With PBEsol, we obtain for orthorhombic TiTa2CN2 [Ama2, orthorhombic] a ΔHf of -1.02 eV/atom.
With HSE06, we obtain for orthorhombic Al3AuLa2CaGe2 [Amm2, orthorhombic] a ΔHf of -0.73 eV/atom.
With PBEsol+D3, we obtain for rhombohedral Mg4SeTe3 [R3m, rhombohedral] ((0001)-plane biaxial strain: -2.4%, cell clamped out of plane) an elastic strain energy of 10.71 meV per atom and an average of the two in-plane principal stresses (tension taken as positive) of -2.503 GPa.
Calculations on tetragonal TiCa2O4 [I4/mmm, tetragonal] with PBEsol yield a c33 of 283.9 GPa, a c44 of 81.41 GPa, a Poisson's ratio (Hill) of 0.260, a longitudinal wave speed cL in a polycrystal of 8.493 km s⁻¹, a speed of sound (shear waves, polycrystal) of 4.839 km s⁻¹ and a Debye temperature from elastic constants of 694.7 K.
Calculations on trigonal Ni2Pt3Ru [P3m1, trigonal] (lattice parameters set to RuCo3Ni2 values) with r2SCAN yield a DOS within ~0.2 eV of EF of 1.042 states/eV per atom, a spin polarisation near the Fermi level of -32.75 % and a max. atomic spin moment ms of 0.812 μB.
With PET-MAD-S 1.6 (machine-learned potential), we obtain for Tl2Ga2S2TeSe [Pm] a mean atomic volume of 26.8 A^3/atom.
Calculations on monoclinic CaSrO4 [C2, monoclinic] with r2SCAN-L yield a mean atomic volume of 13.9 A^3/atom.
Calculations on rhombohedral Zn3HgSe4 [R3m, rhombohedral] with HSE06 yield a ρ of 6.000 g/cm³, a mean distance to the closest neighbouring atom of 2.488 angstrom, a cell parameter a of 4.107 angstrom, a cell length c of 40.50 angstrom and an average Hg-site bond length (4 nearest neighbors) of 2.625 angstrom.